Computed values

| Crystal | Case | Method | Remark | tr(ε_∞)/3 |
|---|---|---|---|---|
| polar orthorhombic (Pca21) HfO2 with Zr on 25% of the cation sites, with the dopants filling adjacent cation planes in turn, normal to the polar phase's b axis | stress-free, Hf24Zr8O64 cell | HSE06 | not checked against measurements | 4.49 |